{"compound": "I6NbV", "space_group": "P-31m", "method": "rev-vdW-DF2", "total magnetic moment per atom [Bohr magnetons per atom]": 0.28}
{"compound": "CuFeBr2I2", "space_group": "P1", "system": "+1% biaxial strain in the (010) plane", "method": "SCAN0", "total magnetic moment per atom [Bohr magnetons per atom]": 0.00}
{"compound": "ordered Mn3Si1.5Ge0.5", "space_group": "R3m", "method": "r2SCAN", "total magnetic moment per atom [Bohr magnetons per atom]": 1.09}
{"compound": "BiFeO", "space_group": "R-3m", "method": "GAM", "total magnetic moment per atom [Bohr magnetons per atom]": 1.35}
{"compound": "CrH6La", "space_group": "R-3m", "method": "HSE06", "remark": "not the ground state", "total magnetic moment per atom [Bohr magnetons per atom]": 0.38}
{"compound": "Co6NbTi5", "space_group": "Cmmm", "system": "at 2 GPa", "method": "PBEsol", "total magnetic moment per atom [Bohr magnetons per atom]": 0.38}
{"compound": "FeMnNi2", "space_group": "Pmmm", "method": "r2SCAN", "total magnetic moment per atom [Bohr magnetons per atom]": 1.87}
{"compound": "La2LiO6Ru", "space_group": "C2/m", "method": "r2SCAN", "total magnetic moment per atom [Bohr magnetons per atom]": 0.30}
{"compound": "Fe3Ta2V", "space_group": "R-3m", "system": "+4.5% biaxial strain in the (0001) plane", "method": "r2SCAN", "remark": "doubtful", "total magnetic moment per atom [Bohr magnetons per atom]": 0.98}
{"compound": "CrMnO6Ti", "space_group": "P312", "method": "PBEsol", "remark": "not the ground state", "total magnetic moment per atom [Bohr magnetons per atom]": 0.56}
{"compound": "FeMn2Pb", "space_group": "P4/mmm", "method": "rMS-RPBEl", "total magnetic moment per atom [Bohr magnetons per atom]": 2.26}
{"compound": "O4TiV", "space_group": "Pmmm", "method": "MS0", "total magnetic moment per atom [Bohr magnetons per atom]": 0.17}
{"compound": "BaCuSO6", "space_group": "P312", "method": "WC", "remark": "doubtful: the smearing may have much effect on the result", "total magnetic moment per atom [Bohr magnetons per atom]": 0.00}
{"compound": "VCo2Si", "space_group": "Fm-3m", "method": "r2SCAN", "total magnetic moment per atom [Bohr magnetons per atom]": 0.75}
{"compound": "Cd3Dy", "space_group": "I4/mmm", "system": "+2.4% uniaxial strain along [110]", "method": "PBEsol", "total magnetic moment per atom [Bohr magnetons per atom]": 0.00}
{"compound": "In2CuMnS4", "space_group": "Fmm2", "method": "OFR2", "total magnetic moment per atom [Bohr magnetons per atom]": 0.53}
{"compound": "HfLa2NiO6", "space_group": "R-3", "method": "r2SCAN", "remark": "not the ground state", "total magnetic moment per atom [Bohr magnetons per atom]": 0.20}
{"compound": "BrCl2CuIRb2", "space_group": "Amm2", "method": "M08-SO", "remark": "not the ground state", "total magnetic moment per atom [Bohr magnetons per atom]": 0.14}
{"compound": "CuNi3Pt4", "space_group": "P4/mmm", "system": "+2% uniaxial strain along [001]", "method": "PBEsol", "total magnetic moment per atom [Bohr magnetons per atom]": 0.40}
{"compound": "Al5CoNi4", "space_group": "P3m1", "method": "PBEsol+SOC", "total magnetic moment per atom [Bohr magnetons per atom]": 0.11}
{"compound": "Co3Al", "space_group": "P4/mmm", "method": "PBEsol", "total magnetic moment per atom [Bohr magnetons per atom]": 0.97}
{"compound": "CCoFe", "space_group": "P2/m", "system": "spins up-up-down-down", "method": "LDA", "total magnetic moment per atom [Bohr magnetons per atom]": 0.00}
{"compound": "Al8Fe6IrPt", "space_group": "I4/mmm", "method": "BEEF-vdW", "remark": "doubtful", "total magnetic moment per atom [Bohr magnetons per atom]": 0.17}
{"compound": "CrN4Ti4", "space_group": "I4/m", "system": "+1.2% biaxial strain in the (001) plane", "method": "r2SCAN", "total magnetic moment per atom [Bohr magnetons per atom]": 0.18}
{"compound": "MnV2S2Se2", "space_group": "C2/m", "system": "spins up-up-down", "method": "LDA", "total magnetic moment per atom [Bohr magnetons per atom]": 0.07}
{"compound": "Br3H4MnN", "space_group": "P63", "system": "on the lattice of H4FeNBr3", "method": "PBEsol", "total magnetic moment per atom [Bohr magnetons per atom]": 0.56}
{"compound": "FeSn5", "space_group": "I4/mcm", "method": "PBEsol", "total magnetic moment per atom [Bohr magnetons per atom]": 0.31}
{"compound": "BaMn2NP", "space_group": "Cmcm", "system": "at 10 GPa", "method": "vdW-DF-cx", "remark": "not the ground state", "total magnetic moment per atom [Bohr magnetons per atom]": 0.31}
{"compound": "Mn6CAs2", "space_group": "P-31m", "system": "at 10 GPa", "method": "HSE06", "total magnetic moment per atom [Bohr magnetons per atom]": 2.50}
{"compound": "NPuTe", "space_group": "P4/nmm", "system": "+1% biaxial strain in the (001) plane", "method": "LDA", "total magnetic moment per atom [Bohr magnetons per atom]": 1.15}
{"compound": "BMnO3", "space_group": "R-3c", "method": "PBEsol", "total magnetic moment per atom [Bohr magnetons per atom]": 0.80}
{"compound": "AgMn2SnTe4", "space_group": "I-42m", "method": "revTPSS", "total magnetic moment per atom [Bohr magnetons per atom]": 0.00}